{"compound": "AlN(10-10) (clean surface)", "system": "surface Al atom (bonded to 4 N, and to Zr of the adsorbate; 1.0 Å below the adsorbate-free surface's top heavy atom) beside reacted ZrCp(NMe2)3 (split into C9H17N2Zr (on Al and N) and C2H6N (on Al)), adsorption density 0.59 nm⁻²", "method": "r2SCAN+rVV10", "remark": "other products may be lower", "shortest bond length Al-N [Å]": 1.82, "longest bond length Al-N [Å]": 1.92, "bond length Al-Zr (to the adsorbate) [Å]": 2.70}